{"compound": "bare tetragonal W2N(001), of the β-Mo2N type", "system": "(dimethylamino)trimethylsilane adsorbed, 1.46 nm² cell", "method": "rev-vdW-DF2//r²SCAN+rVV10", "remark": "not checked against measurements; its electronic state is in doubt; the slab has a lower form", "adsorption energy of the intact molecule, negative when bound [eV]": -1.43}
{"compound": "bare Ru(0001) slab", "system": "tetrakis(dimethylamido)hafnium adsorbed on a full inhibitor layer of ethanethiol (bound by EtSH → C2H5S* + ½ H2; 6.3 per nm²), less one molecule per cell,, 1.57 nm² cell", "method": "r²SCAN+rVV10", "remark": "not checked against measurements", "adsorption energy of the intact molecule, negative when bound [eV]": -0.66}
{"compound": "amorphous Si3N4 with 4.3 NH2 and 4.3 NH per nm²", "system": "MoOF4 adsorbed on a full inhibitor layer of acetylacetone (enol) (bound by Hacac + NH2* → C5H7O2* + NH3; 3.4 per nm²), less one molecule per cell,, 1.16 nm² cell", "method": "optB88-vdW//r²SCAN+rVV10", "remark": "not checked against measurements; one patch of a glass that a learned potential made; the slab has a lower form", "adsorption energy of the intact molecule, negative when bound [eV]": -1.27}
{"compound": "bare W(110) slab", "system": "triisobutylaluminium adsorbed, 1.48 nm² cell", "method": "RPBE//r²SCAN+rVV10", "remark": "not checked against measurements", "adsorption energy of the intact molecule, negative when bound [eV]": -0.01}
{"compound": "θ-TaN(0001), with a full layer of NH in the places of the next N", "system": "H2 adsorbed, 0.89 nm² cell", "method": "optB88-vdW//r²SCAN+rVV10", "remark": "not checked against measurements; its electronic state is in doubt", "adsorption energy of the intact molecule, negative when bound [eV]": -0.07}
{"compound": "amorphous SiO2 surface bearing 4.1 OH groups per nm²", "system": "MoCl5 adsorbed on a full inhibitor layer of 1,3-diisopropylimidazol-2-ylidene (bound by IiPr + H* → C9H17N2*; 0.7 per nm²), 1.45 nm² cell", "method": "r²SCAN+rVV10", "remark": "not checked against measurements; includes a rearrangement of the surface; one patch of a glass that a learned potential made; the slab has a lower form", "adsorption energy of the intact molecule, negative when bound [eV]": -2.30}
{"compound": "bare Cu(111) slab", "system": "HfCl4 adsorbed on a full inhibitor layer of butyl(dimethylamino)dimethylsilane (bound by SiMe2(nBu)(NMe2) → SiC8H20N* + ½ H2; 1.3 per nm²), less one molecule per cell,, 1.48 nm² cell", "method": "r²SCAN+rVV10", "remark": "not checked against measurements", "adsorption energy of the intact molecule, negative when bound [eV]": -1.54}
{"compound": "clean TiN(100) surface", "system": "MoOF4 adsorbed on a full inhibitor layer of acetic acid (bound by AcOH → C2H3O2* + ½ H2; 5.6 per nm²), less one molecule per cell,, 1.78 nm² cell", "method": "rev-vdW-DF2//r²SCAN+rVV10", "remark": "not checked against measurements", "adsorption energy of the intact molecule, negative when bound [eV]": -2.78}